thermal atomic layer deposition of molybdenum on Mo(110) from sequential pulses of MoHCp(CO)3, O3 and H2 (doses: 10 Pa for 2 s then 100 Pa for 10 s then 100 Pa for 10 s, with 5 s purges) was studied in a mean-field microkinetic model on rev-vdW-DF2 (worse than guessing on published processes) (remark: this model missed its lab check; the model has no sink for the precursor's carbon, so any that stays limits growth; saturation is unsure, as dense layers rebuild the surface; no growth of Mo, with solid MoO2 favoured; that may be false, as this functional puts deposition too far uphill), where its net Mo GPC at 100 °C equals 0.00 atoms/nm² and its net Mo GPC at 200 °C equals 0.00 atoms/nm².